| Compound | Space group | Case | Theory | Remark | Formation energy E_f [eV] |
|---|---|---|---|---|---|
| ReNCl4 | I4 | neutral N vacancy, 24-atom cell, from the pure elements | PET-OMat-S (machine-learned potential) | doubtful: it includes the strain energy of another functional's geometry | -0.2 |